r2SCAN + Landauer transport run on H segregated to the Σ11 (113)[11̄0] symmetric tilt GB in face-centred cubic Ir, interstitial solute, N/A = 8.16 nm⁻² (remark: this method missed its lab check on pure metals' clean boundaries; may not be converged) finished: increase in resistance-area product over the clean boundary = 0.024 fΩ m², specific resistance = 0.309 fΩ m², mean electron reflection probability = 38.6 %, ballistic Landauer conductance per unit area = 1.251 ×10¹⁵ S/m²
PBEsol + Landauer transport run on asymmetric coincidence-site-lattice GB in bcc Mo, Σ = 75, 52.2°, (3 4̄ 0)/(2 1̄1 10), with C interstitial, stability rank 2 (of 140 sites, from the most stable down) by ML interatomic potential, 0.67 solute atoms per nm² of area (remark: the same calculation in r2SCAN missed its lab check on pure metals' clean boundaries) finished: increase in resistance-area product over the clean boundary = 0.015 fΩ m², specific resistance = 0.921 fΩ m², mean probability of electron backscattering into the (3 4̄ 0) grain for incidence from that grain = 53.2 %, mean probability of electron backscattering into the (2 1̄1 10) grain for incidence from that grain = 52.5 %, ballistic Landauer conductance per unit area = 0.5735 ×10¹⁵ S/m²
PBEsol + Landauer transport run on Ru segregated to the Σ11 (113)[11̄0] symmetric tilt GB in face-centred cubic Rh, occupying Rh lattice sites, 2.78 solutes per nm² (remark: the same calculation in r2SCAN missed its lab check on pure metals' clean boundaries; the solute hardly binds there; the solute's site lies off the boundary plane; may not be converged) finished: increase in resistance-area product over the clean boundary = 0.029 fΩ m², specific resistance = 0.230 fΩ m², mean electron reflection probability = 35.0 %, ballistic Landauer conductance per unit area = 1.523 ×10¹⁵ S/m²
r2SCAN + Landauer transport run on Ag at the Σ17 (410)[001] symmetric tilt grain boundary in fcc Cu, substituting for Cu, 3.79 solute atoms per nm² (remark: this method missed its lab check on pure metals' clean boundaries; may not be converged) finished: increase in resistance-area product over the clean boundary = 0.030 fΩ m², specific resistance = 0.159 fΩ m², mean electron reflection probability = 15.3 %, ballistic Landauer conductance per unit area = 0.9614 ×10¹⁵ S/m²
LAK + Landauer transport run on Ta at a (112̄3)[11̄00] STGB in hcp Ru, occupying Ru lattice sites, 3.63 solutes per nm² (remark: the same calculation in r2SCAN missed its lab check on pure metals' clean boundaries; may not be converged) finished: increase in resistance-area product over the clean boundary = 0.043 fΩ m², specific resistance = 0.700 fΩ m², mean electron reflection probability = 55.0 %, ballistic Landauer conductance per unit area = 0.7856 ×10¹⁵ S/m²
r2SCAN + Landauer transport run on oxygen incorporated interstitially at the asymmetric Σ75 (3 4̄ 0)/(2 1̄1 10) interface between CsCl-type NiAl grains misoriented by 52.2°, stability rank 1 (of 141 sites, from the most stable down) by ML interatomic potential, 0.81 solute atoms per nm² of area (remark: this method missed its lab check on pure metals' clean boundaries; may depend on the cell's size; may not be converged) finished: increase in resistance-area product over the clean boundary = 0.045 fΩ m², specific resistance = 0.768 fΩ m², mean probability of electron backscattering into the (3 4̄ 0) grain for incidence from that grain = 43.9 %, mean probability of electron backscattering into the (2 1̄1 10) grain for incidence from that grain = 44.4 %, ballistic Landauer conductance per unit area = 0.5752 ×10¹⁵ S/m²
LAK + Landauer transport run on oxygen incorporated interstitially at the asymmetric Σ75 (3 4̄ 0)/(2 1̄1 10) interface between CsCl-type RuAl grains misoriented by 52.2°, stability rank 66 (of 127 sites, from the most stable down) by ML interatomic potential, 0.75 solute atoms per nm² of area (remark: the same calculation in r2SCAN missed its lab check on pure metals' clean boundaries) finished: increase in resistance-area product over the clean boundary = 0.008 fΩ m², specific resistance = 1.42 fΩ m², mean probability of electron backscattering into the (3 4̄ 0) grain for incidence from that grain = 65.7 %, mean probability of electron backscattering into the (2 1̄1 10) grain for incidence from that grain = 65.9 %, ballistic Landauer conductance per unit area = 0.4632 ×10¹⁵ S/m²
PBEsol + Landauer transport run on Ni_Cu substitution at the (101)[010] STGB in θ-CuAl₂, GB solute coverage = 4.34 atoms nm⁻² (remark: the same calculation in r2SCAN missed its lab check on pure metals' clean boundaries; a lower structure of the clean boundary exists; may not be converged) finished: increase in resistance-area product over the clean boundary = 0.071 fΩ m², specific resistance = 0.709 fΩ m², mean electron reflection probability = 41.8 %, ballistic Landauer conductance per unit area = 0.5892 ×10¹⁵ S/m²